DFT results

Sn3GeSi2 (010) surface [Cm], H-terminated 8.5 Å slab by PBEsol → surface energy γ relative to the bulk crystal and gas-phase H2 0.281 J m-2
Pt2Ni5 [C2/m] by PBEsol+DMFT → largest lasting magnetic moment of any d shell in the paramagnetic regime 0.328 μB, maximum short-time (τ = 0) d-shell moment 1.054 μB, quasiparticle mass enhancement factor m*/m_b 1.935
Y2HfZrN4 [P2/m], neutral Zr-on-Hf antisite, 32-atom cell by PBEsol → average DOS within approximately ±0.4 eV of the Fermi level 0.225 states/eV per atom
HfOsP [P31m], As(P) center (next to 6 Hf and 3 Os), 1/9 substitution by r2SCAN → substitution energy E_sub 0.95 eV
Ba4RhP [P-1] by LDA → calculated band gap 0.00 eV
ScInGaN3 [Cc], V(Sc)⁰ center, pure-element reservoirs, 36-atom supercell by PET-OMat-S (machine-learned potential) → formation enthalpy 9.28 eV
InCrS3 [Cmc21] by HSE06 → hole effective mass m_h* harmonically averaged over directions 0.582 m_e, highest spin magnetic moment among all atomic sites 3.014 μB
PbCdSn2Te4 [Pmmm] by PET-OMat-S (machine-learned potential) → bulk modulus B 42 GPa
BaTa4O6 [P4/mmm], Zr substituting for Ba, 1 in 4 by r2SCAN (remark: doubtful: a missing or small moment may come from starting with too little spin, or none) → average DOS within approximately ±0.4 eV of the Fermi level 0.253 states/eV per atom
HfZrN [P3m1], C(N) center, 1/9 substitution by HSE06 → average DOS within approximately ±0.4 eV of the Fermi level 0.559 states/eV per atom
CaPd2GaGe [P4/nmm], (100) surface, 4.2 Å film by PBEsol → surface energy 1.08 J m-2
Sn6SiO8 [I-4m2], Tl(Sn) center, 1/12 substitution by PBEsol → calculated largest gap near E_F 0.967 eV, calculated highest occupied to lowest unoccupied eigenvalue gap 0.000 eV